With r²SCAN, we obtain for LaIn2Ge [P4/mmm] a states at the Fermi level per eV per atom of its element (La 5d) of 0.44, a states at the Fermi level per eV per atom of its element (La 4f) of 0.13, a states at the Fermi level per eV per atom of its element (In 5s) of 0.066, a states at the Fermi level per eV per atom of its element (In 5p) of 0.30, a states at the Fermi level per eV per atom of its element (Ge 4s) of 0.051 and a states at the Fermi level per eV per atom of its element (Ge 4p) of 0.30.
Calculations on monoclinic La8AuGa2 [C2/m] with r²SCAN yield a states at the Fermi level per eV per atom of its element (La 5d) of 0.85, a states at the Fermi level per eV per atom of its element (La 4f) of 0.11, a states at the Fermi level per eV per atom of its element (Au 5d) of 0.085, a states at the Fermi level per eV per atom of its element (Ga 4s) of 0.027 and a states at the Fermi level per eV per atom of its element (Ga 4p) of 0.30.
Calculations on orthorhombic CuMnGeS4 [Imma] with r²SCAN yield a states at the Fermi level per eV per atom of its element (Cu 3d) of 0.15, a states at the Fermi level per eV per atom of its element (Mn 3d) of 0.69, a states at the Fermi level per eV per atom of its element (Ge 4s) of 0.20, a states at the Fermi level per eV per atom of its element (Ge 4p) of 0.027 and a states at the Fermi level per eV per atom of its element (S 3p) of 0.28.
With r2SCAN+rVV10, we obtain for orthorhombic La4SnSbN [Cmcm] a states at the Fermi level per eV per atom of its element (La 5d) of 0.64, a states at the Fermi level per eV per atom of its element (La 4f) of 0.066, a states at the Fermi level per eV per atom of its element (Sn 5s) of 0.004, a states at the Fermi level per eV per atom of its element (Sn 5p) of 0.15, a states at the Fermi level per eV per atom of its element (Sb 5s) of 0.004 and a states at the Fermi level per eV per atom of its element (Sb 5p) of 0.064.
With r²SCAN, we obtain for monoclinic Pt6Bi2As [C2/m] a states at the Fermi level per eV per atom of its element (Pt 5d) of 0.63, a states at the Fermi level per eV per atom of its element (Bi 6s) of 0.037, a states at the Fermi level per eV per atom of its element (Bi 6p) of 0.48, a states at the Fermi level per eV per atom of its element (As 4s) of 0.14 and a states at the Fermi level per eV per atom of its element (As 4p) of 0.44.
With r2SCAN+rVV10, we obtain for monoclinic RhTi2Se6 [C2/m] a states at the Fermi level per eV per atom of its element (Rh 4d) of 0.26, a states at the Fermi level per eV per atom of its element (Ti 3d) of 0.14 and a states at the Fermi level per eV per atom of its element (Se 4p) of 0.26.
With r²SCAN, we obtain for orthorhombic YGa2Al [Cmcm] a states at the Fermi level per eV per atom of its element (Y 4d) of 0.39, a states at the Fermi level per eV per atom of its element (Ga 4s) of 0.031, a states at the Fermi level per eV per atom of its element (Ga 4p) of 0.12 and a states at the Fermi level per eV per atom of its element (Al 3p) of 0.086.
Calculations on PdVS2 [R3m] with r²SCAN yield a states at the Fermi level per eV per atom of its element (Pd 4d) of 0.61, a states at the Fermi level per eV per atom of its element (V 3d) of 0.90 and a states at the Fermi level per eV per atom of its element (S 3p) of 0.17.
Calculations on trigonal K3BiOs2O9 [P-3m1] with r²SCAN yield a states at the Fermi level per eV per atom of its element (Bi 6s) of 0.002, a states at the Fermi level per eV per atom of its element (Bi 6p) of 0.072, a states at the Fermi level per eV per atom of its element (Os 5d) of 1.20 and a states at the Fermi level per eV per atom of its element (O 2p) of 0.27.
With r²SCAN, we obtain for tetragonal LiRh2Si2 [P4/mbm] a states at the Fermi level per eV per atom of its element (Rh 4d) of 0.25 and a states at the Fermi level per eV per atom of its element (Si 3p) of 0.18.
Calculations on LaZrGe3 [P63/mmc] with r²SCAN yield a states at the Fermi level per eV per atom of its element (La 5d) of 0.19, a states at the Fermi level per eV per atom of its element (La 4f) of 0.090, a states at the Fermi level per eV per atom of its element (Zr 4d) of 0.45, a states at the Fermi level per eV per atom of its element (Ge 4s) of 0.017 and a states at the Fermi level per eV per atom of its element (Ge 4p) of 0.14.
With r²SCAN, we obtain for NbPt12In3 [P4/mmm] a states at the Fermi level per eV per atom of its element (Nb 4d) of 0.23, a states at the Fermi level per eV per atom of its element (Pt 5d) of 0.61, a states at the Fermi level per eV per atom of its element (In 5s) of 0.085 and a states at the Fermi level per eV per atom of its element (In 5p) of 0.063.
With r²SCAN, we obtain for monoclinic Tb2Rh3Si5 [C2/c] a states at the Fermi level per eV per atom of its element (Tb 5d) of 0.45, a states at the Fermi level per eV per atom of its element (Rh 4d) of 0.49 and a states at the Fermi level per eV per atom of its element (Si 3p) of 0.22.
With r²SCAN, we obtain for ScRh2B3 [Cmcm] a states at the Fermi level per eV per atom of its element (Sc 3d) of 0.22, a states at the Fermi level per eV per atom of its element (Rh 4d) of 0.43 and a states at the Fermi level per eV per atom of its element (B 2p) of 0.13.
Calculations on monoclinic Hf4PS5 [C2/m] with r²SCAN yield a states at the Fermi level per eV per atom of its element (Hf 5d) of 0.59, a states at the Fermi level per eV per atom of its element (P 3p) of 0.043 and a states at the Fermi level per eV per atom of its element (S 3p) of 0.12.
Calculations on tetragonal Ti4CuGa5 [P4/m] with r²SCAN yield a states at the Fermi level per eV per atom of its element (Ti 3d) of 1.10, a states at the Fermi level per eV per atom of its element (Cu 3d) of 0.16, a states at the Fermi level per eV per atom of its element (Ga 4s) of 0.020 and a states at the Fermi level per eV per atom of its element (Ga 4p) of 0.18.
Calculations on tetragonal Ti2MnNiRh2Al2 [P-4m2] with r²SCAN yield a states at the Fermi level per eV per atom of its element (Ti 3d) of 0.33, a states at the Fermi level per eV per atom of its element (Mn 3d) of 0.38, a states at the Fermi level per eV per atom of its element (Ni 3d) of 0.72, a states at the Fermi level per eV per atom of its element (Rh 4d) of 0.28 and a states at the Fermi level per eV per atom of its element (Al 3p) of 0.17.
With r²SCAN, we obtain for orthorhombic Zr2Ni3In5 [Cmc2_1] a states at the Fermi level per eV per atom of its element (Zr 4d) of 0.81, a states at the Fermi level per eV per atom of its element (Ni 3d) of 0.35, a states at the Fermi level per eV per atom of its element (In 5s) of 0.028 and a states at the Fermi level per eV per atom of its element (In 5p) of 0.22.
Calculations on Ca3AuAl3Sn2 [P-62m] with r²SCAN yield a states at the Fermi level per eV per atom of its element (Ca 3d) of 0.10, a states at the Fermi level per eV per atom of its element (Au 5d) of 0.084, a states at the Fermi level per eV per atom of its element (Al 3p) of 0.14, a states at the Fermi level per eV per atom of its element (Sn 5s) of 0.040 and a states at the Fermi level per eV per atom of its element (Sn 5p) of 0.15.
Calculations on orthorhombic V2Ru3Ge [Cmmm] with r²SCAN yield a states at the Fermi level per eV per atom of its element (V 3d) of 0.96, a states at the Fermi level per eV per atom of its element (Ru 4d) of 0.24, a states at the Fermi level per eV per atom of its element (Ge 4s) of 0.036 and a states at the Fermi level per eV per atom of its element (Ge 4p) of 0.038.
Calculations on tetragonal NiPdPtSn [P4/nmm] with r²SCAN yield a states at the Fermi level per eV per atom of its element (Ni 3d) of 0.66, a states at the Fermi level per eV per atom of its element (Pd 4d) of 0.25, a states at the Fermi level per eV per atom of its element (Pt 5d) of 0.39, a states at the Fermi level per eV per atom of its element (Sn 5s) of 0.054 and a states at the Fermi level per eV per atom of its element (Sn 5p) of 0.30.
With r²SCAN, we obtain for tetragonal BaMg2PtGa [I4mm] a states at the Fermi level per eV per atom of its element (Ba 5d) of 1.00, a states at the Fermi level per eV per atom of its element (Pt 5d) of 0.22, a states at the Fermi level per eV per atom of its element (Ga 4s) of 0.050 and a states at the Fermi level per eV per atom of its element (Ga 4p) of 1.58.
Calculations on tetragonal YRhInGa4 [P4/mmm] with r²SCAN yield a states at the Fermi level per eV per atom of its element (Y 4d) of 0.31, a states at the Fermi level per eV per atom of its element (Rh 4d) of 0.28, a states at the Fermi level per eV per atom of its element (In 5s) of 0.017, a states at the Fermi level per eV per atom of its element (In 5p) of 0.15, a states at the Fermi level per eV per atom of its element (Ga 4s) of 0.044 and a states at the Fermi level per eV per atom of its element (Ga 4p) of 0.19.
With r²SCAN, we obtain for hexagonal CaLaPd2Pt6B2 [P6/mmm] a states at the Fermi level per eV per atom of its element (Ca 3d) of 0.17, a states at the Fermi level per eV per atom of its element (La 5d) of 0.27, a states at the Fermi level per eV per atom of its element (La 4f) of 0.029, a states at the Fermi level per eV per atom of its element (Pd 4d) of 0.32, a states at the Fermi level per eV per atom of its element (Pt 5d) of 0.21 and a states at the Fermi level per eV per atom of its element (B 2p) of 0.20.